Compound	Case	Theory	Remark	Result
inward migration of H at the ZrSi2(021) surface with Si termination	axes c < a < b, 1.6 H atoms/nm², from its most stable site up to 2.58 Å deep to that 2.58 to 5.16 Å deep	BEEF-vdW on rescaled rev-vdW-DF2 geometries	not checked against measurements	overall energy barrier without zero-point correction 0.52 eV
inward migration of fluorine at the Si/Ti-terminated (210) surface of TiSi	axes b < c < a, the most weakly bound atom of an adsorbed layer of 5.1 F atoms/nm² (5 per cell), with the others left on the surface, from its most stable site up to 2.15 Å deep to that 2.15 to 4.3 Å deep	rev-vdW-DF2	not checked against measurements	overall energy barrier without zero-point correction 1.52 eV; ZPE(TS) − ZPE(IS) -0.02 eV; attempt frequency at 300 °C 6.8e+12 s⁻¹
in-diffusion of H at ferromagnetic Co(0001)	θ_H = 14.7 nm⁻² (7 atoms/cell), least-bound atom, IS: lowest subsurface minimum at depth ≤ 2.15 Å, FS: lowest minimum at depth 2.15–4.3 Å, rest of the adlayer still adsorbed	r2SCAN+rVV10 on rescaled rev-vdW-DF2 geometries	not checked against measurements	overall energy barrier without zero-point correction 0.67 eV
outward diffusion of O at the Ru(10-10) surface	the most weakly bound atom of an adsorbed layer of 14.4 O atoms/nm² (10 per cell), with the others left on the surface, from its most stable site up to 2.15 Å deep to that on the surface	RPBE on rescaled rev-vdW-DF2 geometries	not checked against measurements	overall energy barrier without zero-point correction 0.80 eV
H migration toward the surface in the Mo/Si-terminated tetragonal MoSi2(110) slab	H adlayer at 9.3 at./nm² (5 at./cell), only the most weakly held atom starting below the surface, from its energetically preferred site within a depth of 2.15 Å to its preferred surface site	r2SCAN+rVV10 on rescaled rev-vdW-DF2 geometries	not checked against measurements	overall energy barrier without zero-point correction 0.25 eV
(100) LiF surface	ligand transfer F* + SiI(CH3)3 → I* + SiF(CH3)3, which hands I to a top Li atom (originally bonded to 5 F), 1.18 nm^2 surface supercell	rev-vdW-DF2//r2SCAN+rVV10	r2SCAN+rVV10 missed its lab check on barriers; the product has a lower form	overall energy barrier, desorption included (largest energy rise from any state to any later state) 1.45 eV
hydroxylated monoclinic HfO2(-111), with 2.3 terminal OH and 2.3 bridging OH per nm²	reaction O-H* + Fe(iPr-amd)2 → O-Fe(iPr-amd)* + HiPr-amd (first ligand exchange; iPr-amd = N,N'-diisopropylacetamidinato), 1.31 nm² cell	HSE06-D3(BJ)//r2SCAN+rVV10	r2SCAN+rVV10 missed its lab check on barriers	overall activation energy, largest rise from any state to a later one, with desorption included 1.38 eV
Si(100)-(2×1), with one H on each dimer atom	reaction Si-H* + Sb(OEt)3 → Si-Sb(OEt)2* + EtOH (ligand exchange on a hydrogen-ended surface), 1.18 nm² cell	ωB97M-V//r2SCAN+rVV10	not checked against measurements; includes a rearrangement after desorption	overall activation energy, largest rise from any state to a later one, with desorption included 1.11 eV
S migration toward the surface in the Al-terminated γ-TiAl(110) slab	indices of the four-atom cell, 1.5 S atoms/nm², from its most stable site up to 2.15 Å deep to that on the surface	RPBE on rescaled rev-vdW-DF2 geometries	not checked against measurements; metastable, as a structure with a displaced host atom lies lower; the saddle leads to a state with a displaced host atom	overall energy barrier without zero-point correction 0.74 eV
hydroxylated β-Ga2O3(010) with surface densities of 5.8 nm⁻² terminal OH and 5.8 nm⁻² bridging OH	etch step *Ga + *OH + HF(g) + H2O(g) → *Ga-F + H2O(g) + H2O(g) (HF turning OH into H2O, with H2O as the proton's relay), supercell cross-section 1.37 nm²	RPBE//r2SCAN+rVV10	not checked against measurements; a barrierless path may exist; a better way to the gas may need less; a higher saddle may lie on the way; the saddle covers only a later part of the step	overall activation energy (maximum energy rise from any state to any later state, desorption included) 0.95 eV
α-AlF3(01-12), 5c site	ligand transfer F* + Ga(NMe2)3 → NMe2* + GaF(NMe2)2, which hands NMe2 to a top Al atom (originally bonded to 5 F), 1.92 nm^2 surface supercell	rev-vdW-DF2//r2SCAN+rVV10	r2SCAN+rVV10 missed its lab check on barriers; a higher saddle may lie on the way; a lower path may exist; other bonds change too; the saddle may be that of another motion	overall energy barrier, desorption included (largest energy rise from any state to any later state) 3.49 eV
adsorbate-free m-WO3(001)	etch step *W + *OH + HBr(g) → *W-Br + H2O(g) (HBr turning OH into H2O; once the site has reacted with 1 HBr), 1.08 nm^2 surface supercell	rev-vdW-DF2//r2SCAN+rVV10	not checked against measurements; a better way to the gas may need less; a higher saddle may lie on the way; no saddle was found	overall energy barrier, desorption included (largest energy rise from any state to any later state) 1.02 eV